DFT results

1. cyclo[CH(SiH$_{3}$)CHCHCHCH]/C54-TiSi$_{2}$(111), Si-terminated: r2SCAN+rVV10//rev-vdW-DF2 (remark: the same calculation in rev-vdW-DF2 missed its lab check; some starts fell apart, so it may be short-lived) surface binding energy of the adsorbate, E$_{b}$ (negative if bound) -0.67 eV, ΔE$_{f}$ (vs. SiH$_{4}$(g), CH$_{4}$(g), H$_{2}$(g)) 6.09 eV
2. Br-precovered Mo(110) (5.3 Br per nm²) with adsorbed HBr, periodic surface cell of 1.12 square nanometres: RPBE//rev-vdW-DF2 (remark: the same calculation in rev-vdW-DF2 missed its lab check on clean surfaces) surface binding energy of the adsorbate, E$_{b}$ (negative if bound) 0.35 eV, coverage-induced change in adsorption energy from the clean surface (positive if weaker) 0.31 eV
3. TeEt2 adsorbed on hydroxylated α-Al2O3(0001), with 15.3 bridging OH per nm², non-dissociative adsorption, θ = 0.73 nm⁻²: ωB97M-V//r2SCAN+rVV10 (remark: not checked against measurements) adsorption energy, negative when adsorption is favourable -0.73 eV
4. EtCOOH adsorbed on bare cubic TaN(100), distorted, non-dissociative adsorption, θ = 0.65 nm⁻²: r2SCAN+rVV10 (remark: this method missed its lab check; the thin slab distorts; the surface is metastable, as it has a lower form; at best metastable, as a reacted form is lower in r2SCAN+rVV10) adsorption energy, negative when adsorption is favourable -2.15 eV
5. AlMe2Cl adsorbed on hydroxylated β-Ga2O3(010), with 5.8 terminal OH and 5.8 bridging OH per nm², non-dissociative adsorption, θ = 0.73 nm⁻²: RPBE-D3//r2SCAN+rVV10 (remark: not checked against measurements; counts from the monomer, though the vapour can be largely dimers) adsorption energy, negative when adsorption is favourable -1.70 eV
6. CH3CH2I adsorbed on Ir(111) precovered with 1.9 hfac per nm², 1.61 nm² cell, hfac: hexafluoroacetylacetonate: RPBE//rev-vdW-DF2 (remark: the same calculation in rev-vdW-DF2 missed its lab check on clean surfaces) surface binding energy of the adsorbate, E$_{b}$ (negative if bound) 0.53 eV
7. CH3NHCHCH2 adsorbed on Rh(111): rev-vdW-DF2 (remark: this method missed its lab check) surface binding energy of the adsorbate, E$_{b}$ (negative if bound) -1.99 eV, ΔE$_{f}$ (vs. CH$_{4}$(g), NH$_{3}$(g), H$_{2}$(g)) 1.61 eV
8. SiCl$_{4}$(ads) on clean Ta(110), non-dissociative adsorption, θ = 0.81 nm⁻²: r2SCAN+rVV10 (remark: this method missed its lab check; at best metastable, as a reacted form is lower in r2SCAN+rVV10) adsorption energy, negative when adsorption is favourable -0.51 eV
9. α-cristobalite SiO$_{2}$(101) with 4.9 Cl per nm² and adsorbed HF, non-dissociative adsorption, θ = 0.61 nm⁻²: HSE06-D3//r2SCAN+rVV10 (remark: not checked against measurements) adsorption energy, negative when adsorption is favourable -0.18 eV
10. ScCl$_{3}$ adsorbed on the H-precovered (10.3 nm⁻²), Al/Sc-terminated Al$_{3}$Sc(111) surface, periodic surface cell of 1.16 square nanometres: RPBE//rev-vdW-DF2 (remark: the same calculation in rev-vdW-DF2 missed its lab check on clean surfaces) surface binding energy of the adsorbate, E$_{b}$ (negative if bound) -1.24 eV, coverage-induced change in adsorption energy from the clean surface (positive if weaker) 0.57 eV
11. AlH(CH$_{3}$)F on the Al/Ir-terminated (110) surface of IrAl: r2SCAN+rVV10//rev-vdW-DF2 (remark: the same calculation in rev-vdW-DF2 missed its lab check; a bond is so stretched that an adsorbate may be little more than its pieces) surface binding energy of the adsorbate, E$_{b}$ (negative if bound) -3.62 eV, reaction energy to form it from solid aluminum and gaseous CH$_{4}$, HF and H$_{2}$ -3.79 eV
12. pyridine adsorbed on amorphous HfO2 with 6.7 OH per nm², non-dissociative adsorption, θ = 0.84 nm⁻²: RPA+rSE@PBEsol//r2SCAN+rVV10 (remark: not checked against measurements; one small patch, and a learned potential made the glass) adsorption energy, negative when adsorption is favourable -1.40 eV
13. PF$_{3}$ on CO-precovered Ru(0001) (5.7 CO/nm²), periodic surface cell of 1.59 square nanometres: r2SCAN+rVV10//rev-vdW-DF2 (remark: the same calculation in rev-vdW-DF2 missed its lab check on clean surfaces) surface binding energy of the adsorbate, E$_{b}$ (negative if bound) -2.09 eV
14. CF$_{4}$ on a β-Si$_{3}$N$_{4}$(0001) substrate with OH and NH areal densities of 6.0 and 6.0 nm⁻², respectively, non-dissociative adsorption, θ = 0.67 nm⁻²: ωB97M-V//r2SCAN+rVV10 (remark: not checked against measurements; the surface is metastable, as it has a lower form) adsorption energy, negative when adsorption is favourable -0.27 eV
15. HCl adsorbed on the Cl-precovered (8.5 nm⁻²), Al/Ni-terminated NiAl(110) surface, periodic surface cell of 0.94 square nanometres: rev-vdW-DF2 (remark: this method missed its lab check on clean surfaces) surface binding energy of the adsorbate, E$_{b}$ (negative if bound) -0.14 eV, coverage-induced change in adsorption energy from the clean surface (positive if weaker) 0.09 eV
16. atomic F adsorbed on Si(100)-(2×1), with one Br on each dimer atom, coverage 0.85 per nm²: ωB97M-V//r2SCAN+rVV10 (remark: not checked against measurements; a bond of the surface opens) adsorption energy, negative when adsorption is favourable -3.56 eV, adsorption energy relative to ½ F$_{2}$ -2.74 eV
17. N$_{2}$O(ads) on clean Co(0001), non-dissociative adsorption, θ = 1.19 nm⁻²: r2SCAN+rVV10 (remark: this method missed its lab check; at best metastable, as a reacted form is lower in r2SCAN+rVV10) adsorption energy, negative when adsorption is favourable -0.91 eV
18. atomic Cl adsorbed on Si-terminated tetragonal MoSi2(112) precovered with 4.0 N(CH3)2 per nm², periodic surface cell of 1.24 square nanometres: RPBE//rev-vdW-DF2 (remark: the same calculation in rev-vdW-DF2 missed its lab check on clean surfaces) surface binding energy of the adsorbate, E$_{b}$ (negative if bound) -2.98 eV, coverage-induced change in adsorption energy from the clean surface (positive if weaker) 0.47 eV
19. HCl adsorbed on 4H-SiC(0001), with one OH on each top Si atom, coverage 1.02 per nm², intact: rev-vdW-DF2//r2SCAN+rVV10 (remark: not checked against measurements; an idealized termination) adsorption energy, negative when adsorption is favourable -0.29 eV
20. HCOOH adsorbate on a clean TiN(100) substrate, non-dissociative adsorption, θ = 0.86 nm⁻²: vdW-DF2 (remark: the same calculation in r2SCAN+rVV10 missed its lab check; the program warned about an electronic state; at best metastable, as a reacted form is lower in r2SCAN+rVV10) adsorption energy, negative when adsorption is favourable -0.87 eV
21. octafluorocyclobutane adsorbed on bare amorphous InGaZnO4, coverage 0.86 per nm², intact: ωB97M-V//r2SCAN+rVV10 (remark: not checked against measurements; one small patch, and a learned potential made the glass) adsorption energy, negative when adsorption is favourable -0.87 eV
22. CH3 adsorbed on Si0.5Ge0.5(100)-(2×1), with one H on each dimer atom, coverage 0.82 per nm², intact: RPBE-D3//r2SCAN+rVV10 (remark: not checked against measurements; one random arrangement of the alloy; at best metastable, as a reacted form is lower in r2SCAN+rVV10; a bond of the surface opens) adsorption energy, negative when adsorption is favourable -1.30 eV
23. PhSH adsorbed on diamond(100)-(2×1), with one H on each dimer atom, non-dissociative adsorption, θ = 0.99 nm⁻²: rev-vdW-DF2//r2SCAN+rVV10 (remark: not checked against measurements) adsorption energy, negative when adsorption is favourable -0.45 eV
24. Ni(tmeda)Cl2 adsorbed on Ni/Si-terminated NiSi(010) (axes b < a < c), tmeda: tetramethylethylenediamine: r2SCAN+rVV10//rev-vdW-DF2 (remark: the same calculation in rev-vdW-DF2 missed its lab check; may be bound too weakly, as this method favours another spin; some starts fell apart, so it may be short-lived) surface binding energy of the adsorbate, E$_{b}$ (negative if bound) -2.58 eV, formation energy relative to Ni(s), CH$_{4}$(g), NH$_{3}$(g), HCl(g) and H$_{2}$(g) 2.49 eV